Calculated properties

amorphous gallium-zinc oxide (2:1 Ga:Zn), O atom (bonded to 3 Ga; 2.88 Å from the defect) at an O vacancy holding one H (charge +1; as H on metal; the missing O was bonded to 2 Ga and 1 Zn; nearest metals Ga at 2.1 Å, Zn at 2.4 Å, Ga at 2.5 Å, Ga at 2.6 Å and Zn at 3.2 Å) / r²SCAN (remark: not checked against measurements; a learned potential made the glass; without the cell's charged background, about 0.2 eV higher per unit of positive charge; with the core hole its sign may differ) / initial-state O 1s binding-energy shift (relative to its element's mean in the defect-free film): 0.59 eV / initial-state O 1s binding-energy shift (relative to the same atom without the defect): 0.02 eV
amorphous gallium-zinc oxide (1:5 Ga:Zn), O atom (bonded to 2 Ga and 1 Zn; 3.59 Å from the defect) at interstitial H (charge +1; as a hydroxyl; nearest metals Ga at 2.4 Å, Zn at 2.4 Å, Zn at 2.5 Å, Ga at 2.6 Å and Zn at 2.7 Å) / r²SCAN (remark: not checked against measurements; a learned potential made the glass; without the cell's charged background, about 0.2 eV higher per unit of positive charge; with the core hole its sign may differ) / initial-state O 1s binding-energy shift (relative to its element's mean in the defect-free film): 0.13 eV / initial-state O 1s binding-energy shift (relative to the same atom without the defect): 0.03 eV
amorphous indium-gallium oxide (1:1 In:Ga), O atom (bonded to 1 In and 2 Ga; 2.82 Å from the defect) at an O vacancy holding one H (charge -1; as H on metal; the missing O was bonded to 1 In and 3 Ga; nearest metals In at 1.5 Å, Ga at 1.7 Å, Ga at 2.1 Å, Ga at 2.7 Å and Ga at 3.0 Å) / r²SCAN (remark: not checked against measurements; a learned potential made the glass; metals trap two of the electrons, and in HSE06 such forms are almost never as stable as charge +1; includes a lasting rearrangement of the glass; without the cell's charged background, about 0.2 eV higher per unit of positive charge; with the core hole its sign may differ) / initial-state O 1s binding-energy shift (relative to its element's mean in the defect-free film): 0.35 eV / initial-state O 1s binding-energy shift (relative to the same atom without the defect): -0.11 eV
amorphous In-Ga-Zn-O (In:Ga:Zn = 10:1:1), O atom (bonded to 3 In and 1 Ga; 2.94 Å from the defect) at an O vacancy holding two H (charge 0; as two H on metals; the missing O was bonded to 3 In and 1 Ga; nearest metals Ga at 1.8 Å, In at 2.3 Å, In at 2.4 Å, In at 2.5 Å and In at 3.6 Å) / r²SCAN (remark: not checked against measurements; a learned potential made the glass; includes a lasting rearrangement of the glass; with the core hole its sign may differ) / initial-state O 1s binding-energy shift (relative to its element's mean in the defect-free film): 0.08 eV / initial-state O 1s binding-energy shift (relative to the same atom without the defect): -0.01 eV
amorphous In-Ga-Zn-O (In:Ga:Zn = 5:1:6), O atom (bonded to 1 In, 1 Ga and 2 Zn; 2.85 Å from the defect) at an O vacancy (charge 0; the missing O was bonded to 2 In and 2 Zn; nearest metals In at 1.6 Å, In at 1.9 Å, Zn at 2.3 Å, Zn at 2.7 Å and Zn at 2.9 Å) / r²SCAN (remark: not checked against measurements; a learned potential made the glass; with the core hole its sign may differ) / initial-state O 1s binding-energy shift (relative to its element's mean in the defect-free film): -0.10 eV / initial-state O 1s binding-energy shift (relative to the same atom without the defect): 0.06 eV
amorphous In-Ga-Zn oxide (In:Ga:Zn = 2:1:3), O atom (bonded to 1 In and 3 Zn; 3.72 Å from the defect) at interstitial H (charge +1; as a hydroxyl; nearest metals Zn at 2.4 Å, In at 2.5 Å, Zn at 2.7 Å, In at 2.7 Å and Ga at 3.0 Å) / r²SCAN (remark: not checked against measurements; a learned potential made the glass; includes a lasting rearrangement of the glass; without the cell's charged background, about 0.2 eV higher per unit of positive charge; with the core hole its sign may differ) / initial-state O 1s binding-energy shift (relative to its element's mean in the defect-free film): 0.27 eV / initial-state O 1s binding-energy shift (relative to the same atom without the defect): 0.37 eV
amorphous In-Ga-Zn-O (In:Ga:Zn = 1:4:1), O atom (bonded to 2 In and 1 Ga; 2.77 Å from the defect) at interstitial H (charge -1; as H on metal; nearest metals Ga at 1.8 Å, In at 1.9 Å, Ga at 2.2 Å, Ga at 3.2 Å and Ga at 3.3 Å) / r²SCAN (remark: not checked against measurements; a learned potential made the glass; usually not the lowest form at this charge; includes a lasting rearrangement of the glass; without the cell's charged background, about 0.2 eV higher per unit of positive charge; with the core hole its sign may differ) / initial-state O 1s binding-energy shift (relative to its element's mean in the defect-free film): -0.09 eV / initial-state O 1s binding-energy shift (relative to the same atom without the defect): 0.22 eV
reduced-density amorphous InGaZnO4 (ρ = 5.53 g cm⁻³), O atom (bonded to 2 In and 1 Ga; 2.78 Å from the defect) at an O vacancy with one H 3.2 Å away (charge -1; as H on metal; the missing O was bonded to 3 In and 1 Ga; the metals nearest to the vacant site are Zn at 1.4 Å, In at 1.8 Å, In at 2.3 Å, Ga at 3.0 Å and Ga at 3.5 Å) / r²SCAN (remark: not checked against measurements; a learned potential made the glass; metals trap two of the electrons, and in HSE06 such forms are almost never as stable as charge +1; includes a lasting rearrangement of the glass; without the cell's charged background, about 0.2 eV higher per unit of positive charge; with the core hole its sign may differ) / initial-state O 1s binding-energy shift (relative to its element's mean in the defect-free film): -0.16 eV / initial-state O 1s binding-energy shift (relative to the same atom without the defect): 0.07 eV
amorphous In-Ga-Zn-O (In:Ga:Zn = 1:2:1), O atom (bonded to 1 In, 2 Ga and 1 Zn; 2.75 Å from the defect) at interstitial H (charge -1; as H on metal; nearest metals In at 1.7 Å, Ga at 2.5 Å, Ga at 3.1 Å, Ga at 3.1 Å and In at 3.2 Å) / r²SCAN (remark: not checked against measurements; a learned potential made the glass; usually not the lowest form at this charge; without the cell's charged background, about 0.2 eV higher per unit of positive charge; with the core hole its sign may differ) / initial-state O 1s binding-energy shift (relative to its element's mean in the defect-free film): 0.32 eV / initial-state O 1s binding-energy shift (relative to the same atom without the defect): -0.48 eV
amorphous indium-gallium oxide (1:5 In:Ga), O atom (bonded to 3 Ga; 2.35 Å from the defect) at interstitial H (charge -1; as a hydroxyl; nearest metals Ga at 2.6 Å, Ga at 2.7 Å, Ga at 2.8 Å, Ga at 2.9 Å and Ga at 3.0 Å) / r²SCAN (remark: not checked against measurements; a learned potential made the glass; metals trap two of the electrons, and in HSE06 such forms are almost never as stable as charge +1; includes a lasting rearrangement of the glass; without the cell's charged background, about 0.2 eV higher per unit of positive charge; with the core hole its sign may differ) / initial-state O 1s binding-energy shift (relative to its element's mean in the defect-free film): 0.98 eV / initial-state O 1s binding-energy shift (relative to the same atom without the defect): 0.31 eV
non-crystalline Ga2O3, O atom (bonded to 2 Ga; to 3 Ga without the defect; 3.00 Å from the defect) at an O vacancy holding two H (charge +2; as one H on metal and a hydroxyl; the missing O was bonded to 3 Ga; nearest metals Ga at 1.8 Å, Ga at 1.9 Å, Ga at 2.3 Å, Ga at 3.0 Å and Ga at 3.7 Å) / r²SCAN (remark: not checked against measurements; a learned potential made the glass; without the cell's charged background, about 0.2 eV higher per unit of positive charge; with the core hole its sign may differ) / initial-state O 1s binding-energy shift (relative to its element's mean in the defect-free film): -0.01 eV / initial-state O 1s binding-energy shift (relative to the same atom without the defect): 0.07 eV
amorphous In-Zn oxide (In:Zn = 2:1), O atom (bonded to 4 In; 3.13 Å from the defect) at an O vacancy holding one H (charge +1; as H on metal; the missing O was bonded to 3 In; nearest metals In at 1.7 Å, In at 2.0 Å, In at 3.3 Å, Zn at 3.5 Å and In at 3.6 Å) / r²SCAN (remark: not checked against measurements; a learned potential made the glass; includes a lasting rearrangement of the glass; without the cell's charged background, about 0.2 eV higher per unit of positive charge; with the core hole its sign may differ) / initial-state O 1s binding-energy shift (relative to its element's mean in the defect-free film): 0.09 eV / initial-state O 1s binding-energy shift (relative to the same atom without the defect): -0.11 eV
amorphous indium-zinc oxide (1:2 In:Zn), O atom (bonded to 2 In and 2 Zn; 2.80 Å from the defect) at an O vacancy holding two H (charge +2; as one H on metal and a hydroxyl; the missing O was bonded to 2 In and 1 Zn; nearest metals Zn at 1.9 Å, In at 2.0 Å, In at 2.0 Å, In at 3.2 Å and Zn at 3.9 Å) / r²SCAN (remark: not checked against measurements; a learned potential made the glass; without the cell's charged background, about 0.2 eV higher per unit of positive charge; with the core hole its sign may differ) / initial-state O 1s binding-energy shift (relative to its element's mean in the defect-free film): 0.59 eV / initial-state O 1s binding-energy shift (relative to the same atom without the defect): 0.42 eV
amorphous In-Ga-Zn oxide (In:Ga:Zn = 1:3:2), O atom (bonded to 1 In, 1 Ga and 1 Zn; 3.25 Å from the defect) at interstitial H (charge -1; as a hydroxyl; nearest metals Zn at 2.7 Å, Ga at 2.7 Å, Ga at 2.9 Å, In at 2.9 Å and Ga at 3.2 Å) / r²SCAN (remark: not checked against measurements; a learned potential made the glass; metals trap two of the electrons, and in HSE06 such forms are almost never as stable as charge +1; without the cell's charged background, about 0.2 eV higher per unit of positive charge; with the core hole its sign may differ) / initial-state O 1s binding-energy shift (relative to its element's mean in the defect-free film): 0.29 eV / initial-state O 1s binding-energy shift (relative to the same atom without the defect): 0.04 eV
amorphous gallium-zinc oxide (5:1 Ga:Zn), O atom (neighbours Ga at 1.85 Å (which has 4 O), Ga at 1.94 Å (4 O), Ga at 2.05 Å (5 O); H at 2.25 Å; 2.25 Å from the defect) at interstitial H (charge -1; as H on metal; nearest metals Zn at 1.6 Å, Ga at 1.8 Å, Ga at 2.7 Å, Ga at 2.8 Å and Ga at 2.8 Å) / r²SCAN (remark: not checked against measurements; a learned potential made the glass; usually not the lowest form at this charge; without the cell's charged background, about 0.2 eV higher per unit of positive charge; with the core hole its sign may differ) / initial-state O 1s binding-energy shift (relative to its element's mean in the defect-free film): -0.31 eV / initial-state O 1s binding-energy shift (relative to the same atom without the defect): -0.58 eV
amorphous indium-zinc oxide (1:3 In:Zn), O atom (neighbours Zn at 1.95 Å (which has 4 O), Zn at 2.03 Å (5 O), Zn at 2.11 Å (4 O), In at 2.19 Å (5 O); 1.75 Å from the defect) at an O vacancy (charge +2; the missing O was bonded to 1 In and 2 Zn; nearest metals Zn at 2.2 Å, In at 2.2 Å, Zn at 2.2 Å, Zn at 2.5 Å and Zn at 2.8 Å) / r²SCAN (remark: not checked against measurements; a learned potential made the glass; without the cell's charged background, about 0.2 eV higher per unit of positive charge; with the core hole its sign may differ) / initial-state O 1s binding-energy shift (relative to its element's mean in the defect-free film): 0.26 eV / initial-state O 1s binding-energy shift (relative to the same atom without the defect): 0.85 eV